r²SCAN+rVV10 gives Cu3NbS4(110) [P-43m] with a Ca4As2O(001) [I4/mmm] overlayer an ideal work of separation (W_sep) of 0.98 J/m², a shortest distance across the interface of 2.28 Å and an interface dipole potential of -0.35 eV. r²SCAN+rVV10 with HSE06 band edges predicts that P42/mnm RuIn3(101) on F-43m ZnSe(110) has a valence band offset of RuIn3 with respect to ZnSe of 0.69 eV and a conduction band offset of RuIn3 with respect to ZnSe of -1.10 eV. r2SCAN predicts that Se substituting for Ge or Si at the interface between Si0.5Ge0.5 and the Ge(001) substrate (1.55×10¹⁴ atoms/cm²) (remark: the alloy is an ordered stand-in) has an interface segregation energy E_seg with respect to bulk Ge of -0.19 eV, a dopant energy at the interface relative to that in bulk Si0.5Ge0.5 of 0.04 eV and a transfer energy from bulk Ge to bulk Si0.5Ge0.5 of -0.23 eV. HSE06 + spin-orbit coupling gives Ga0.625Al0.375N/GaN, coherently strained to (0001)-oriented AlN (remark: this method failed a lab check: barrier for holes) a valence band offset of Ga0.625Al0.375N with respect to GaN of -0.359 eV. r2SCAN predicts that SiGe(110) with a Re2P overlayer has an interfacial energy per unit area (γ_int) of 1.23 J/m². r²SCAN with HSE06 band edges gives InAlAs2(001) with a ScGa2 overlayer (remark: this method failed its lab check) a Schottky barrier height for electrons of 0.37 eV and a Schottky barrier height for holes of 0.99 eV. r²SCAN+rVV10 with HSE06 band edges gives Mo(100) [Im-3m] on top of HfZrO4(001) [P2_1] [ferroelectric hafnia (100)] (remark: this method failed a lab check: a barrier's change between two metals on one substrate) a Schottky barrier height for electrons of 1.67 eV and a Schottky barrier height for holes of 4.05 eV. r²SCAN+rVV10 predicts that a film of Sn(100) on MoN(0001) (δ-MoN type) has a separation work of 1.53 J/m², a work of adhesion (limited to the metal's work of cohesion) of 1.19 J/m², an equilibrium contact angle of 0 ° and an interfacial separation of 1.66 Å.